Calculated properties

Hf2MnFe4Ir intermetallic [Fd-3m] was studied in DFT (r2SCAN), where its volume equals 14.6 Å^3/atom.

Within G0W0 with the Bethe-Salpeter equation (from r2SCAN), Ba(NH2)2 [I4_1/amd] is found to have a calculated optical energy gap from BSE on top of G0W0 of 3.90 eV, a lowest direct exciton energy (G0W0+BSE) of 3.98 eV and a calculated exciton binding energy included in the optical gap of 0.85 eV.

Within r2SCAN+rVV10, HfZrO2S2 [R3m] is found to have a volume of 16.6 Å^3/atom.

Within DFT (r2SCAN), PrAg4Ge [R3m] (remark: 4f moments left out) is found to have a net magnetic moment μ of 0.00 μB per atom.

La2ScBC3 [P4/mmm] was studied in DFT (r2SCAN), where its ρ equals 5.32 g/cm3, its energy relative to competing phases equals 154 meV atom⁻¹, its cohesive energy of the solid equals 6.17 eV/atom and its DOS(EF) equals 0.176 per eV per atom.

Within r2SCAN+U, CdMnO3 [R-3] is found to have a volume of 11.3 Å^3/atom.

Within DFT (r2SCAN), KCr5S8 (potassium chromium sulfide) [C2/m] is found to have a site magnetic moment (max.) of 2.73 Bohr magnetons, a magnetization of 0.00 T and a min(E_non-FM) − EFM of -12 meV per magnetic atom.

Within r2SCANh, TlYSe2 (thallium yttrium selenide) [R-3m] is found to have a calculated minimum direct band gap of 2.89 eV, a ρ of 6.44 g/cm3 and an energy relative to competing phases of -47 meV atom⁻¹. When TlYSe2 (monoclinic) is measured, the density is 6.34 g/cm³ (X-ray).

apatite-type Pb5(AsO4)3Cl was studied in r2SCAN+rVV10, where its ΔHf equals -1.52 eV/atom.

LuRuO4 [P21212] was studied in DFT (r2SCAN), where its net magnetic moment μ equals 0.00 μB per atom.

Within DFT (r2SCAN), Cs2AuSbCl6 [I4/mmm] is found to have a net magnetic moment μ of 0.00 μB per atom.

Within HSEsol, CuBeP (copper beryllium phosphide) [P4/nmm] is found to have a calculated energy gap of 1.27 eV.

SrFe2O4 (strontium iron oxide) [Cmcm] was studied in r2SCAN+U, where its ρ equals 5.45 g/cm3 and its energy relative to competing phases equals 76 meV atom⁻¹.

Within HSEsol, Na2GeN2 [P-4m2] is found to have a volume of 11.6 Å^3/atom.

U2OsC3 [Immm] was studied in DFT (r2SCAN), where its ρ equals 14.20 g/cm3, its energy relative to competing phases equals 26 meV atom⁻¹, its cohesive energy of the solid equals 7.21 eV/atom and its DOS(EF) equals 0.48 per eV per atom.

Sc3Zr2Ru2Al3 intermetallic [I4/mmm] was studied in DFT (r2SCAN), where its ρ equals 5.43 g/cm3, its energy relative to competing phases equals 98 meV atom⁻¹, its cohesive energy of the solid equals 5.20 eV/atom and its DOS(EF) equals 0.33 per eV per atom.